First-principles data

[r2SCAN] Sc₅N₄ (R-3m): magnetic moment = 0.0 μB/atom
[r2SCAN] Th6InAlC2 (Fm-3m): magnetic moment = 0.0 μB/atom
[r2SCAN] CaFeO(BO₃) (Pm): magnetic moment = 0.0 μB/atom
[r2SCAN] Cs₂LiRhI₆ (Fm-3m): magnetic moment = 0.0 μB/atom
[r2SCAN+D4] SiPH₄I₃ (P1): magnetic moment = 0.0 μB/atom
[r2SCAN] Lu₃MgH₆ (P-3m1): magnetic moment = 0.0 μB/atom
[PBEsol] Ir₆PtB₃ (P-6m2): magnetic moment = 0.0 μB/atom
[r2SCAN] Sr₂MgPoO₆ (R3): magnetic moment = 0.0 μB/atom
[r2SCAN] Ti3ZnGa2Al4 (Cmmm): magnetic moment = 0.0 μB/atom
[r2SCAN+U] olivine FePO₄: magnetic moment = 0.0 μB/atom
[HSE06] Fe₂O₃ (C2/c): magnetic moment = 0.5 μB/atom; vs experimental value: Fe2O3 (γ (maghemite), cubic): saturation moment per atom = 0.48 μB
[r2SCAN+U] Ba₃Co₃O₈ (C2/c): magnetic moment = 0.5 μB/atom
[r2SCAN] Ca₃CoB (P4/nmm): magnetic moment = 0.0 μB/atom
[r2SCAN+rVV10] Eu₂SiO₃S (C2/m): magnetic moment = 2.0 μB/atom
[r2SCAN+rVV10] IrSI (Pnma): magnetic moment = 0.0 μB/atom
[PBE] SbB₃O₆ (C2): magnetic moment = 0.0 μB/atom
[r2SCAN] Ca₂BN₂F (Immm): magnetic moment = 0.0 μB/atom
[r2SCAN+rVV10] Rb₃Au₃Bi₂ (R-3m): magnetic moment = 0.0 μB/atom
[r2SCAN+U] NiF₄ (I4/mmm): magnetic moment = 0.3 μB/atom
[r2SCAN] Ti₂Rh (I4/mcm): magnetic moment = 0.0 μB/atom
[r2SCAN+rVV10] HgIF (P4/nmm): magnetic moment = 0.0 μB/atom
[r2SCAN] ThMo₂Si₂C (P4/mmm): magnetic moment = 0.0 μB/atom
[r2SCAN] Mg₂TiF₆ (P4₂/mnm) (remark: the magnetic order is undecided): magnetic moment = 0.2 μB/atom
[r2SCAN+rVV10] B₃O₃S (P-1): magnetic moment = 0.0 μB/atom